With r2SCAN meta-GGA, we obtain for ScZrN2 (R-3m) (spin-orbit: if heavy) a phonon-limited resistivity at 300 K along the most conductive direction (r2SCAN, with any spin-orbit correction) of 12.97 micro-ohm cm, a r2SCAN electrical resistivity anisotropy ratio (max/min, including any SOC correction) of 1.08, a phonon contribution to the resistivity at 77 K from Ziman's formula with the r2SCAN functional and any spin-orbit coupling (SOC) correction of 0.72 micro-ohm cm, a temperature coefficient of the phonon-limited resistivity at 300 K (r2SCAN, with any spin-orbit correction) of 0.476 % per K, a τ_Drude(300 K) of 8.6 fs and a r2SCAN plasma frequency of 6.55 eV.

With r2SCAN meta-GGA, we obtain for Zr4C3 (C2/m, monoclinic) (spin-orbit: if heavy) a phonon-limited resistivity at 300 K along the most conductive direction (r2SCAN, with any spin-orbit correction) of 16.08 micro-ohm cm, a r2SCAN electrical resistivity anisotropy ratio (max/min, including any SOC correction) of 2.50, a phonon contribution to the resistivity at 77 K from Ziman's formula with the r2SCAN functional and any spin-orbit coupling (SOC) correction of 1.64 micro-ohm cm, a temperature coefficient of the phonon-limited resistivity at 300 K (r2SCAN, with any spin-orbit correction) of 0.470 % per K, a Drude momentum relaxation time of electrons at 300 K in r2SCAN, with any spin-orbit coupling correction included of 15.6 fs and a plasma frequency (r2SCAN, with any SOC correction) of 3.68 eV.

Calculations on Zr5Al2SiN (C2/m, monoclinic) (spin-orbit: if heavy) with r2SCAN meta-GGA yield a phonon-limited resistivity at 300 K along the most conductive direction (r2SCAN, with any spin-orbit correction) of 95.75 micro-ohm cm, a r2SCAN electrical resistivity anisotropy ratio (max/min, including any SOC correction) of 2.28, a phonon contribution to the resistivity at 77 K from Ziman's formula with the r2SCAN functional and any spin-orbit coupling (SOC) correction of 25.86 micro-ohm cm, a temperature coefficient of the phonon-limited resistivity at 300 K (r2SCAN, with any spin-orbit correction) of 0.362 % per K, a Drude momentum relaxation time of electrons at 300 K in r2SCAN, with any spin-orbit coupling correction included of 6.1 fs and a plasma frequency (r2SCAN, with any SOC correction) of 2.32 eV.

With r2SCAN meta-GGA, we obtain for ordered Li2ZnGa0.5Al0.5 (P-4m2, tetragonal) (spin-orbit: if heavy) a phonon-limited resistivity at 300 K along the most conductive direction (r2SCAN, with any spin-orbit correction) of 6.92 micro-ohm cm, a r2SCAN electrical resistivity anisotropy ratio (max/min, including any SOC correction) of 1.11, a phonon contribution to the resistivity at 77 K from Ziman's formula with the r2SCAN functional and any spin-orbit coupling (SOC) correction of 0.89 micro-ohm cm, a temperature coefficient of the phonon-limited resistivity at 300 K (r2SCAN, with any spin-orbit correction) of 0.390 % per K, a Drude momentum relaxation time of electrons at 300 K in r2SCAN, with any spin-orbit coupling correction included of 13.6 fs and a plasma frequency (r2SCAN, with any SOC correction) of 7.09 eV.

Calculations on Sc2Mg12N3 (P-3m1, trigonal) (spin-orbit: if heavy) with r2SCAN meta-GGA yield a phonon-limited resistivity at 300 K along the most conductive direction (r2SCAN, with any spin-orbit correction) of 8.97 micro-ohm cm, a r2SCAN electrical resistivity anisotropy ratio (max/min, including any SOC correction) of 112.91, a phonon contribution to the resistivity at 77 K from Ziman's formula with the r2SCAN functional and any spin-orbit coupling (SOC) correction of 1.58 micro-ohm cm, a temperature coefficient of the phonon-limited resistivity at 300 K (r2SCAN, with any spin-orbit correction) of 0.383 % per K, a Drude momentum relaxation time of electrons at 300 K in r2SCAN, with any spin-orbit coupling correction included of 20.5 fs and a plasma frequency (r2SCAN, with any SOC correction) of 4.22 eV.

Calculations on Cu2GaAl2 (P-3m1, trigonal) (spin-orbit: if heavy) with r2SCAN meta-GGA yield a phonon-limited resistivity at 300 K along the most conductive direction (r2SCAN, with any spin-orbit correction) of 7.62 micro-ohm cm, a r2SCAN electrical resistivity anisotropy ratio (max/min, including any SOC correction) of 1.64, a phonon contribution to the resistivity at 77 K from Ziman's formula with the r2SCAN functional and any spin-orbit coupling (SOC) correction of 1.38 micro-ohm cm, a temperature coefficient of the phonon-limited resistivity at 300 K (r2SCAN, with any spin-orbit correction) of 0.368 % per K, a Drude momentum relaxation time of electrons at 300 K in r2SCAN, with any spin-orbit coupling correction included of 12.4 fs and a plasma frequency (r2SCAN, with any SOC correction) of 6.73 eV.

With r2SCAN meta-GGA, we obtain for Co3Be13Al2 (I-4m2, tetragonal) (spin-orbit: if heavy) a phonon-limited resistivity at 300 K along the most conductive direction (r2SCAN, with any spin-orbit correction) of 18.86 micro-ohm cm, a r2SCAN electrical resistivity anisotropy ratio (max/min, including any SOC correction) of 1.17, a phonon contribution to the resistivity at 77 K from Ziman's formula with the r2SCAN functional and any spin-orbit coupling (SOC) correction of 0.79 micro-ohm cm, a temperature coefficient of the phonon-limited resistivity at 300 K of 0.520 % per K, a Drude momentum relaxation time of electrons at 300 K in r2SCAN, with any spin-orbit coupling correction included of 25.4 fs and a plasma frequency (r2SCAN, with any SOC correction) of 3.12 eV.

Calculations on Sc2MgAl5 (P4/mmm, tetragonal) (spin-orbit: if heavy) with r2SCAN meta-GGA yield a phonon-limited resistivity at 300 K along the most conductive direction (r2SCAN, with any spin-orbit correction) of 7.86 micro-ohm cm, a r2SCAN electrical resistivity anisotropy ratio (max/min, including any SOC correction) of 1.14, a phonon contribution to the resistivity at 77 K from Ziman's formula with the r2SCAN functional and any spin-orbit coupling (SOC) correction of 0.69 micro-ohm cm, a temperature coefficient of the phonon-limited resistivity at 300 K (r2SCAN, with any spin-orbit correction) of 0.402 % per K, a Drude momentum relaxation time of electrons at 300 K in r2SCAN, with any spin-orbit coupling correction included of 20.2 fs and a plasma frequency (r2SCAN, with any SOC correction) of 5.44 eV.

Calculations on Li2PdSi (F-43m, cubic) (spin-orbit: if heavy) with r2SCAN meta-GGA yield a phonon-limited resistivity at 300 K along the most conductive direction (r2SCAN, with any spin-orbit correction) of 9.24 micro-ohm cm, a r2SCAN electrical resistivity anisotropy ratio (max/min, including any SOC correction) of 1.00, a phonon contribution to the resistivity at 77 K from Ziman's formula with the r2SCAN functional and any spin-orbit coupling (SOC) correction of 1.27 micro-ohm cm, a temperature coefficient of the phonon-limited resistivity at 300 K (r2SCAN, with any spin-orbit correction) of 0.384 % per K, a Drude momentum relaxation time of electrons at 300 K in r2SCAN, with any spin-orbit coupling correction included of 9.1 fs and a plasma frequency (r2SCAN, with any SOC correction) of 7.63 eV.

With r2SCAN meta-GGA, we obtain for Nb3MoN4 (P-6m2, hexagonal) (spin-orbit: if heavy) a phonon-limited resistivity at 300 K along the most conductive direction (r2SCAN, with any spin-orbit correction) of 22.54 micro-ohm cm, a r2SCAN electrical resistivity anisotropy ratio (max/min, including any SOC correction) of 1.11, a phonon contribution to the resistivity at 77 K from Ziman's formula with the r2SCAN functional and any spin-orbit coupling (SOC) correction of 1.15 micro-ohm cm, a temperature coefficient of the phonon-limited resistivity at 300 K (r2SCAN, with any spin-orbit correction) of 0.480 % per K, a Drude momentum relaxation time of electrons at 300 K in r2SCAN, with any spin-orbit coupling correction included of 13.8 fs and a plasma frequency (r2SCAN, with any SOC correction) of 3.83 eV.

With r2SCAN meta-GGA, we obtain for Al3Si2 (Pmma, orthorhombic) (spin-orbit: if heavy) a phonon-limited resistivity at 300 K along the most conductive direction (r2SCAN, with any spin-orbit correction) of 6.46 micro-ohm cm, a r2SCAN electrical resistivity anisotropy ratio (max/min, including any SOC correction) of 25.08, a phonon contribution to the resistivity at 77 K from Ziman's formula with the r2SCAN functional and any spin-orbit coupling (SOC) correction of 1.05 micro-ohm cm, a temperature coefficient of the phonon-limited resistivity at 300 K (r2SCAN, with any spin-orbit correction) of 0.402 % per K, a Drude momentum relaxation time of electrons at 300 K in r2SCAN, with any spin-orbit coupling correction included of 13.8 fs and a plasma frequency (r2SCAN, with any SOC correction) of 5.77 eV.

Calculations on Pd5Cu2In2 (Cmmm, orthorhombic) (spin-orbit: if heavy) with r2SCAN meta-GGA yield a phonon-limited resistivity at 300 K along the most conductive direction (r2SCAN, with any spin-orbit correction) of 6.83 micro-ohm cm, a r2SCAN electrical resistivity anisotropy ratio (max/min, including any SOC correction) of 1.35, a phonon contribution to the resistivity at 77 K from Ziman's formula with the r2SCAN functional and any spin-orbit coupling (SOC) correction of 1.40 micro-ohm cm, a temperature coefficient of the phonon-limited resistivity at 300 K (r2SCAN, with any spin-orbit correction) of 0.351 % per K, a τ_Drude(300 K) of 28.9 fs and a r2SCAN plasma frequency of 4.74 eV.

Calculations on La2Zn3Al5 (P4mm, tetragonal) (spin-orbit: if heavy) with r2SCAN meta-GGA yield a phonon-limited resistivity at 300 K along the most conductive direction (r2SCAN, with any spin-orbit correction) of 17.96 micro-ohm cm, a r2SCAN electrical resistivity anisotropy ratio (max/min, including any SOC correction) of 2.87, a phonon contribution to the resistivity at 77 K from Ziman's formula with the r2SCAN functional and any spin-orbit coupling (SOC) correction of 3.34 micro-ohm cm, a temperature coefficient of the phonon-limited resistivity at 300 K (r2SCAN, with any spin-orbit correction) of 0.371 % per K, a Drude momentum relaxation time of electrons at 300 K in r2SCAN, with any spin-orbit coupling correction included of 16.8 fs and a plasma frequency (r2SCAN, with any SOC correction) of 3.56 eV.

With r2SCAN meta-GGA, we obtain for MgAg3 (P63/mmc, hexagonal) (spin-orbit: if heavy) a phonon-limited resistivity at 300 K along the most conductive direction (r2SCAN, with any spin-orbit correction) of 2.75 micro-ohm cm, a r2SCAN electrical resistivity anisotropy ratio (max/min, including any SOC correction) of 1.31, a phonon contribution to the resistivity at 77 K from Ziman's formula with the r2SCAN functional and any spin-orbit coupling (SOC) correction of 0.61 micro-ohm cm, a temperature coefficient of the phonon-limited resistivity at 300 K (r2SCAN, with any spin-orbit correction) of 0.352 % per K, a τ_Drude(300 K) of 23.0 fs and a r2SCAN plasma frequency of 8.07 eV.

With r2SCAN meta-GGA, we obtain for Tm6C2O2N (P-3m1, trigonal) (spin-orbit: if heavy) a phonon-limited resistivity at 300 K along the most conductive direction (r2SCAN, with any spin-orbit correction) of 22.12 micro-ohm cm, a r2SCAN electrical resistivity anisotropy ratio (max/min, including any SOC correction) of 5.96, a phonon contribution to the resistivity at 77 K from Ziman's formula with the r2SCAN functional and any spin-orbit coupling (SOC) correction of 3.30 micro-ohm cm, a temperature coefficient of the phonon-limited resistivity at 300 K (r2SCAN, with any spin-orbit correction) of 0.424 % per K, a Drude momentum relaxation time of electrons at 300 K in r2SCAN, with any spin-orbit coupling correction included of 15.4 fs and a r2SCAN plasma frequency of 3.23 eV.

With r2SCAN meta-GGA, we obtain for YZrPd6 (Fm-3m) (spin-orbit: if heavy) a phonon-limited resistivity at 300 K along the most conductive direction (r2SCAN, with any spin-orbit correction) of 5.12 micro-ohm cm, a r2SCAN electrical resistivity anisotropy ratio (max/min, including any SOC correction) of 1.00, a phonon contribution to the resistivity at 77 K from Ziman's formula with the r2SCAN functional and any spin-orbit coupling (SOC) correction of 0.80 micro-ohm cm, a temperature coefficient of the phonon-limited resistivity at 300 K (r2SCAN, with any spin-orbit correction) of 0.360 % per K, a τ_Drude(300 K) of 56.9 fs and a r2SCAN plasma frequency of 4.10 eV.

Calculations on LiAg2O3 (Pmmn) (spin-orbit: if heavy) with r2SCAN meta-GGA yield a phonon-limited resistivity at 300 K along the most conductive direction (r2SCAN, with any spin-orbit correction) of 11.73 micro-ohm cm, a r2SCAN electrical resistivity anisotropy ratio (max/min, including any SOC correction) of 24.94, a phonon contribution to the resistivity at 77 K from Ziman's formula with the r2SCAN functional and any spin-orbit coupling (SOC) correction of 3.82 micro-ohm cm, a temperature coefficient of the phonon-limited resistivity at 300 K (r2SCAN, with any spin-orbit correction) of 0.412 % per K, a Drude momentum relaxation time of electrons at 300 K in r2SCAN, with any spin-orbit coupling correction included of 10.4 fs and a plasma frequency (r2SCAN, with any SOC correction) of 3.80 eV.

Calculations on Ti5C4O (I4/m) (spin-orbit: if heavy) with r2SCAN meta-GGA yield a phonon-limited resistivity at 300 K along the most conductive direction (r2SCAN, with any spin-orbit correction) of 12.58 micro-ohm cm, a r2SCAN electrical resistivity anisotropy ratio (max/min, including any SOC correction) of 1.50, a phonon contribution to the resistivity at 77 K from Ziman's formula with the r2SCAN functional and any spin-orbit coupling (SOC) correction of 0.75 micro-ohm cm, a temperature coefficient of the phonon-limited resistivity at 300 K of 0.508 % per K, a Drude momentum relaxation time of electrons at 300 K in r2SCAN, with any spin-orbit coupling correction included of 14.0 fs and a plasma frequency (r2SCAN, with any SOC correction) of 4.65 eV.

With r2SCAN meta-GGA, we obtain for CaCu2Al (R-3m, rhombohedral) a phonon-limited resistivity at 300 K along the most conductive direction (r2SCAN, with any spin-orbit correction) of 18.55 micro-ohm cm.

Calculations on YZnSi (P-6m2, hexagonal) (spin-orbit: if heavy) with r2SCAN meta-GGA yield a phonon-limited resistivity at 300 K along the most conductive direction (r2SCAN, with any spin-orbit correction) of 19.80 micro-ohm cm, a r2SCAN electrical resistivity anisotropy ratio (max/min, including any SOC correction) of 1.79, a phonon contribution to the resistivity at 77 K from Ziman's formula with the r2SCAN functional and any spin-orbit coupling (SOC) correction of 3.69 micro-ohm cm, a temperature coefficient of the phonon-limited resistivity at 300 K (r2SCAN, with any spin-orbit correction) of 0.365 % per K, a Drude momentum relaxation time of electrons at 300 K in r2SCAN, with any spin-orbit coupling correction included of 10.5 fs and a plasma frequency (r2SCAN, with any SOC correction) of 4.48 eV.

With r2SCAN meta-GGA, we obtain for Sc3ZrN4 (I4/mmm, tetragonal) a phonon-limited resistivity at 300 K along the most conductive direction (r2SCAN, with any spin-orbit correction) of 10.81 micro-ohm cm.

With r2SCAN meta-GGA, we obtain for Ti5CS4 (R-3m) (spin-orbit: if heavy) a phonon-limited resistivity at 300 K along the most conductive direction (r2SCAN, with any spin-orbit correction) of 33.84 micro-ohm cm, a r2SCAN electrical resistivity anisotropy ratio (max/min, including any SOC correction) of 3.36, an electron-phonon resistivity at 77 K in the Ziman approximation of 3.89 micro-ohm cm, a temperature coefficient of the phonon-limited resistivity at 300 K (r2SCAN, with any spin-orbit correction) of 0.415 % per K, a Drude momentum relaxation time of electrons at 300 K in r2SCAN, with any spin-orbit coupling correction included of 20.6 fs and a plasma frequency (r2SCAN, with any SOC correction) of 2.32 eV.

Calculations on Sc4GeAs3 (Cmmm, orthorhombic) (spin-orbit: if heavy) with r2SCAN meta-GGA yield a phonon-limited resistivity at 300 K along the most conductive direction (r2SCAN, with any spin-orbit correction) of 22.26 micro-ohm cm, a r2SCAN electrical resistivity anisotropy ratio (max/min, including any SOC correction) of 1.23, a phonon contribution to the resistivity at 77 K from Ziman's formula with the r2SCAN functional and any spin-orbit coupling (SOC) correction of 3.44 micro-ohm cm, a temperature coefficient of the phonon-limited resistivity at 300 K (r2SCAN, with any spin-orbit correction) of 0.373 % per K, a Drude momentum relaxation time of electrons at 300 K in r2SCAN, with any spin-orbit coupling correction included of 18.3 fs and a plasma frequency (r2SCAN, with any SOC correction) of 3.25 eV.

Calculations on NiPdP4 (P2/m, monoclinic) (spin-orbit: if heavy) with r2SCAN meta-GGA yield a phonon-limited resistivity at 300 K along the most conductive direction (r2SCAN, with any spin-orbit correction) of 15.18 micro-ohm cm, a r2SCAN electrical resistivity anisotropy ratio (max/min, including any SOC correction) of 1.69, a phonon contribution to the resistivity at 77 K from Ziman's formula with the r2SCAN functional and any spin-orbit coupling (SOC) correction of 1.70 micro-ohm cm, a temperature coefficient of the phonon-limited resistivity at 300 K (r2SCAN, with any spin-orbit correction) of 0.426 % per K, a Drude momentum relaxation time of electrons at 300 K in r2SCAN, with any spin-orbit coupling correction included of 37.0 fs and a plasma frequency (r2SCAN, with any SOC correction) of 2.67 eV.

Calculations on Zr2SiSe (P63/mmc) (spin-orbit: if heavy) with r2SCAN meta-GGA yield a phonon-limited resistivity at 300 K along the most conductive direction (r2SCAN, with any spin-orbit correction) of 25.38 micro-ohm cm, a r2SCAN electrical resistivity anisotropy ratio (max/min, including any SOC correction) of 1.48, a phonon contribution to the resistivity at 77 K from Ziman's formula with the r2SCAN functional and any spin-orbit coupling (SOC) correction of 4.03 micro-ohm cm, a temperature coefficient of the phonon-limited resistivity at 300 K (r2SCAN, with any spin-orbit correction) of 0.373 % per K, a τ_Drude(300 K) of 19.4 fs and a r2SCAN plasma frequency of 2.98 eV.

Calculations on RhSi2 (Fm-3m) (spin-orbit: if heavy) with r2SCAN meta-GGA yield a phonon-limited resistivity at 300 K along the most conductive direction (r2SCAN, with any spin-orbit correction) of 20.74 micro-ohm cm, a r2SCAN electrical resistivity anisotropy ratio (max/min, including any SOC correction) of 1.00, a phonon contribution to the resistivity at 77 K from Ziman's formula with the r2SCAN functional and any spin-orbit coupling (SOC) correction of 3.44 micro-ohm cm, a temperature coefficient of the phonon-limited resistivity at 300 K (r2SCAN, with any spin-orbit correction) of 0.368 % per K, a Drude momentum relaxation time of electrons at 300 K in r2SCAN, with any spin-orbit coupling correction included of 5.1 fs and a plasma frequency (r2SCAN, with any SOC correction) of 6.78 eV.

With r2SCAN meta-GGA, we obtain for Nb3Tc4ZnSi (I4mm, tetragonal) (spin-orbit: if heavy) a phonon-limited resistivity at 300 K along the most conductive direction (r2SCAN, with any spin-orbit correction) of 14.43 micro-ohm cm, a r2SCAN electrical resistivity anisotropy ratio (max/min, including any SOC correction) of 4.57, a phonon contribution to the resistivity at 77 K from Ziman's formula with the r2SCAN functional and any spin-orbit coupling (SOC) correction of 2.35 micro-ohm cm, a temperature coefficient of the phonon-limited resistivity at 300 K (r2SCAN, with any spin-orbit correction) of 0.377 % per K, a Drude momentum relaxation time of electrons at 300 K in r2SCAN, with any spin-orbit coupling correction included of 18.7 fs and a plasma frequency (r2SCAN, with any SOC correction) of 3.66 eV.

Calculations on Y2Zr3Ru2 (C2/c, monoclinic) (spin-orbit: if heavy) with r2SCAN meta-GGA yield a phonon-limited resistivity at 300 K along the most conductive direction (r2SCAN, with any spin-orbit correction) of 182.71 micro-ohm cm, a r2SCAN electrical resistivity anisotropy ratio (max/min, including any SOC correction) of 1.63, a phonon contribution to the resistivity at 77 K from Ziman's formula with the r2SCAN functional and any spin-orbit coupling (SOC) correction of 48.34 micro-ohm cm, a temperature coefficient of the phonon-limited resistivity at 300 K (r2SCAN, with any spin-orbit correction) of 0.347 % per K, a Drude momentum relaxation time of electrons at 300 K in r2SCAN, with any spin-orbit coupling correction included of 4.2 fs and a plasma frequency (r2SCAN, with any SOC correction) of 2.19 eV.

Calculations on ScZr2N2 (Immm, orthorhombic) with r2SCAN meta-GGA yield a phonon-limited resistivity at 300 K along the most conductive direction (r2SCAN, with any spin-orbit correction) of 29.86 micro-ohm cm.

With r2SCAN meta-GGA, we obtain for Mg4RhCu (P6222, hexagonal) (spin-orbit: if heavy) a phonon-limited resistivity at 300 K along the most conductive direction (r2SCAN, with any spin-orbit correction) of 13.35 micro-ohm cm, a r2SCAN electrical resistivity anisotropy ratio (max/min, including any SOC correction) of 2.11, a phonon contribution to the resistivity at 77 K from Ziman's formula with the r2SCAN functional and any spin-orbit coupling (SOC) correction of 3.14 micro-ohm cm, a temperature coefficient of the phonon-limited resistivity at 300 K (r2SCAN, with any spin-orbit correction) of 0.366 % per K, a Drude momentum relaxation time of electrons at 300 K in r2SCAN, with any spin-orbit coupling correction included of 13.5 fs and a plasma frequency (r2SCAN, with any SOC correction) of 4.19 eV.

Calculations on ScTi3N4 (Pm-3m, cubic) (spin-orbit: if heavy) with r2SCAN meta-GGA yield a phonon-limited resistivity at 300 K along the most conductive direction (r2SCAN, with any spin-orbit correction) of 18.78 micro-ohm cm, a r2SCAN electrical resistivity anisotropy ratio (max/min, including any SOC correction) of 1.00, a phonon contribution to the resistivity at 77 K from Ziman's formula with the r2SCAN functional and any spin-orbit coupling (SOC) correction of 1.53 micro-ohm cm, a temperature coefficient of the phonon-limited resistivity at 300 K (r2SCAN, with any spin-orbit correction) of 0.433 % per K, a Drude momentum relaxation time of electrons at 300 K in r2SCAN, with any spin-orbit coupling correction included of 5.6 fs and a plasma frequency (r2SCAN, with any SOC correction) of 6.80 eV.

Calculations on Ca4YScN4 (P2/m, monoclinic) with r2SCAN meta-GGA yield a phonon-limited resistivity at 300 K along the most conductive direction (r2SCAN, with any spin-orbit correction) of 5.75 micro-ohm cm and an electron–phonon resistivity ρ_e-ph at 300 K times mass density of 26.9 μΩ cm g/cm³.